formula & space group & method & remark & bulk modulus [GPa] \\
\hline
MgHg2Zn3Se6 & P3m1 & PET-OMAD-S+D3(BJ) (machine-learned potential) & - & 58 \\
VWIrNi & Pmmm & HSE & - & 301 \\
Rb2CdZnF6 & Fm-3m & GGA-PBEsol & - & 70 \\
Ca2AgSb & Fm-3m & LDA & - & 50 \\
Sc4Pt4BiSb3 & P-43m & PET-OMAD-S (machine-learned potential) & - & 113 \\
MoNi2 & P6/mmm & HSE & - & 262 \\
ScTaO4 & C2/m & GGA-PBEsol & - & 174 \\
SrInGa & P3m1 & PET-MAD-S 1.6 (machine-learned potential) & doubtful: it relaxed to a cell whose proportions differ from the given one's by over 8% & 40 \\
LiCa2BiO & P4/mmm & MACE-MPA-0 (machine-learned potential) & - & 50 \\
Ti6PdCu & Pm-3 & GGA-PBEsol & - & 141 \\
Sc2MoGa5 & I4mm & PET-OMat-S (machine-learned potential) & - & 97 \\
VMo4 & R-3m & PET-OMAD-S (machine-learned potential) & - & 244 \\
CaPtP & P63/mmc & r²SCAN & - & 101 \\
LuScS2BrCl & Pmm2 & SevenNet-l3i5+D3(BJ) (machine-learned potential) & - & 30 \\
BeInAlSe4 & I-4 & GGA-PBEsol & - & 45 \\
ZrV2C & Cmcm & PET-OMat-S (machine-learned potential) & - & 192 \\
B2CS & I-42d & GGA-PBEsol & - & 222 \\
Na4BaSb2 & R-3m & GGA-PBEsol & - & 24 \\
Mg3Hg3S4Se2 & P3m1 & GGA-PBEsol & - & 54 \\
Ba2AgAs & R3m & GGA-PBEsol & - & 23 \\
KSnBr3 & R3c & vdW-DF-cx & - & 19 \\
TiNb2N3 & P63mc & GGA-PBEsol & - & 227 \\
Cs2AuBr & R3m & PET-MAD-S 1.6 (machine-learned potential) & - & 10 \\
ordered In0.5Ga0.5Sb & P3m1 & GGA-PBEsol & - & 46 \\